DFT (PBEsol) run on Nb2TaGe6 in C222, No. 21 finished: B0 = 161 GPa
DFT-LDA run on Pt12CrMn3 in Im-3m, No. 229 finished: B0 = 274 GPa